First-principles data

Compound & Symmetry & Case & Functional & Remark & Result \\
\hline
BaCu₂Ge & P6₃/mmc & - & DFT (PBEsol) & - & electronic DOS in a window of about ±0.2 eV centered on the Fermi energy 0.408 states/eV per atom \\
MoAs₂ & C2/m & - & optB88-vdW & - & electronic DOS in a window of about ±0.2 eV centered on the Fermi energy 0.367 states/eV per atom \\
Rh₄NiCu & P3m1 & - & SCAN & doubtful: the cell isn't fully relaxed & electronic DOS in a window of about ±0.2 eV centered on the Fermi energy 1.164 states/eV per atom; spin polarisation of the electronic states near the Fermi level -3.86 %; maximum atom-resolved spin moment 1.006 μ_B \\
LuNi₃Si₂ & P6/mmm & - & BEEF-vdW & - & electronic DOS in a window of about ±0.2 eV centered on the Fermi energy 0.673 states/eV per atom \\
L10 AuCu & - & -3% biaxial strain in the (100) plane & DFT (PBEsol) & - & electronic DOS in a window of about ±0.2 eV centered on the Fermi energy 0.268 states/eV per atom; avg. Fermi velocity v_F 11.59 10⁵ m/s; direction-averaged in-plane stress σ_ip (positive for tension) -2.122 GPa \\
Mn2Co2Ni5 & C2/m & - & DFT (PBEsol) & - & electronic DOS in a window of about ±0.2 eV centered on the Fermi energy 1.470 states/eV per atom; spin polarisation of the electronic states near the Fermi level -12.53 %; maximum atom-resolved spin moment 2.748 μ_B \\
Fe5Si & P-62m & -0.5% biaxial strain in the (0001) plane & OFR2 & - & electronic DOS in a window of about ±0.2 eV centered on the Fermi energy 1.066 states/eV per atom; spin polarisation of the electronic states near the Fermi level 35.73 %; maximum atom-resolved spin moment 1.191 μ_B; strain-induced change in total energy 0.998 meV/atom; direction-averaged in-plane stress σ_ip (positive for tension) -2.992 GPa \\
La₂FeIr₄Ga₃ & P-4m2 & - & DFT (PBEsol) & not the ground state & electronic DOS in a window of about ±0.2 eV centered on the Fermi energy 0.711 states/eV per atom; spin polarisation of the electronic states near the Fermi level -31.80 %; G_H 37.74 GPa; polycrystalline Young's modulus (Hill) 104.3 GPa; C11 193.5 GPa; C12 108.2 GPa \\
Zr₄C₂AsO & R-3m & - & r2SCAN meta-GGA & - & electronic DOS in a window of about ±0.2 eV centered on the Fermi energy 0.355 states/eV per atom \\
CrIr5 & P-62m & - & WC & - & electronic DOS in a window of about ±0.2 eV centered on the Fermi energy 0.825 states/eV per atom \\
Cd₂InVAs₄ & I-4 & +1.5% biaxial strain in the (001) plane & rSCAN & - & electronic DOS in a window of about ±0.2 eV centered on the Fermi energy 0.090 states/eV per atom \\
Ta₅Nb₄ & I4/mmm & - & DFT (PBEsol) & - & electronic DOS in a window of about ±0.2 eV centered on the Fermi energy 1.347 states/eV per atom \\